DFT results

TASK predicts that V_As + F near the Al2O3/In0.5Ga0.5As(001) interface with cation termination (In0.5Ga0.5As side, 4.9 Å from interface 1, i.e. the upper (001) face of In0.5Ga0.5As with cation termination meeting Al2O3) (remark: one site in one model; one charge is only metastable; includes a wider rearrangement of the stack; the same calculation in HSE06 missed its lab check) has a +1/0 CTL relative to the In0.5Ga0.5As VBM of -0.15 eV.